r²SCAN+rVV10 run on rhombohedral ordered Hg0.5Zn0.5Se in R3m finished: electron effective mass m_n* (density of states) = 0.039 m₀, N_C (300 K) = 1.9e+17 cm⁻³, gap to the next-higher conduction band = 1.93 eV, effective hole mass = 0.57 m₀, density-of-states mass m_d* for holes = 1.3 m₀, effective density of states in the valence band at 300 K = 3.9e+19 cm⁻³
DFT-r2SCAN run on 2H-YCuO2 in P63/mmc finished: electron effective mass m_n* (density of states) = 1.9 m₀, N_C (300 K) = 6.3e+19 cm⁻³, gap to the next-higher conduction band = 0.48 eV, effective hole mass = 3.5 m₀, density-of-states mass m_d* for holes = 13 m₀, effective density of states in the valence band at 300 K = 1.1e+21 cm⁻³